DFT results

compound, symmetry, system, theory, remark, density of states within about 0.4 eV of the Fermi level [states/eV per atom], net spin moment of the cell [μB]
PtAu2, "I4/mmm, #139", "Fe on the Pt site (Fe_Pt), 1 in 9", optB88-vdW, doubtful, 0.541, 3.549